## rhombohedral SnCsF3 (R3m)
TASK results
computed excess of the least direct gap over the band gap in TASK: 0.00 eV

## cubic MoScBaKO6 (F-43m)
TASK results
computed excess of the least direct gap over the band gap in TASK: 0.04 eV